Simulation summary

Within LDA, AlSnS2 [I4/mcm] is found to have a bulk modulus B_0 of 48 GPa.
Within PET-MAD-S 1.6 (machine-learned potential), the (100) surface of BaPdCuSb2 [P4/nmm] (9.3 Å film) is found to have a surface energy σ of 0.68 J/m2.